Computed values

The reaction Ge-Se + HF → Ge-F + H-Se of one molecule with one Ge-Se bond in amorphous GeSe2 (at one 2.37 Å bond picked as typical, with the attacked Ge bonded to 4 Se, and the leaving Se to 2 Ge at an angle of 98° to the bond, before the molecule comes) was studied in r2SCAN+rVV10 (remark: a learned potential made the glass), where its Bader charge on the attacked Ge atom equals 0.99 e and its Bader charge on the leaving Se atom equals -0.49 e.